DFT results

Compound & Symmetry & System & Method & Remark & Result \\
\hline
CLi$_{6}$S & P$\bar{6}$m2 & - & GGA-PBE & - & cell volume per atom 12.5 Å³/atom \\
Mo$_{4}$S$_{5}$Se$_{3}$ & Cm & biaxial ε$_{∥}$ = -2.4%, (100) plane & vdW-DF2 & - & calculated E$_{g}$ 0.97 eV \\
InGa2P3 & Cm & +1.5% uniaxial strain along [100] & GGA-PBEsol & - & maximum first-shell Ga–neighbour separation r$_{max}$ 2.413 Å; average transverse strain -0.378 % \\
C$_{3}$HfNbTa & P3m1 & - & LDA & - & cell volume per atom 11.2 Å³/atom \\
Ga3PAsSb & P3m1 & - & WC & doubtful & DOS within ~0.2 eV of E$_{F}$ 0.030 states/eV per atom \\
CoCu & P3m1 & +1.5% biaxial strain in (0001), no Poisson relaxation & GGA-PBE & - & calculated E$_{g}$ 0.00 eV \\
BeCd$_{5}$Se$_{6}$ & P$\bar{3}$m1 & - & GGA-PBEsol & - & ρ 6.917 g/cc; mean nearest-neighbour distance 2.732 Å; cell parameter a 3.872 Å; cell length c 19.32 Å; avg. NN distance at the Be site (6 neighbors) 2.572 Å \\
GeHScSr & P$\bar{6}$m2 & - & LDA & - & G$_{Hill}$ 32.49 GPa; Young's modulus (Voigt–Reuss–Hill average) 82.36 GPa; ν$_{H}$ 0.267; isotropic aggregate V$_{P}$ 4.830 km s⁻¹; polycrystalline transverse sound velocity 2.722 km s⁻¹; Debye temperature (elastic) 334.8 K \\
KTlO2 & R-3m & - & GGA-PBEsol & - & cell volume per atom 15.5 Å³/atom \\
SbTe & Fm$\bar{3}$m & - & GGA-PBEsol & - & ρ 6.890 g/cc; mean nearest-neighbour distance 3.109 Å; cell parameter a 6.218 Å; avg. NN distance at the Sb site (6 neighbors) 3.109 Å \\
N$_{8}$NbTi$_{7}$ & C2/m & -2% uniaxial deformation along [100] & GGA-PBEsol & - & cell parameter a 19.24 Å; b 3.002 Å; cell length c 5.210 Å; ρ 5.983 g/cc; mean nearest-neighbour distance 2.092 Å; minimum first-shell coordination distance d$_{min}$ of N 2.069 Å \\
GeSi$_{2}$ & I$\bar{4}$m2 & biaxial ε$_{∥}$ = +0.5%, (001) plane & GGA-PBEsol & - & cell parameter a 3.923 Å; cell length c 16.47 Å; ρ 3.376 g/cc; mean nearest-neighbour distance 2.387 Å; minimum first-shell coordination distance d$_{min}$ of Si 2.371 Å; maximum first-shell Si–neighbour separation r$_{max}$ 2.407 Å \\
RbAu3O2 & P-3m1 & - & MACE-MPA-0 (machine-learned potential) & - & lowest optical phonon frequency at Γ (imaginary shown as negative) 36.68 cm⁻¹ \\
VMo3Se8 & Imm2 & - & rev-vdW-DF2 & - & formation energy per atom -0.68 eV atom⁻¹ \\
TaNbO5 & I4mm & - & GLLB-SC & doubtful & CBM effective mass 0.54 mₑ \\
Mg14CdSb & P-6m2 & - & GGA-PBE & - & DOS within ~0.4 eV of E$_{F}$ 0.411 states/eV per atom \\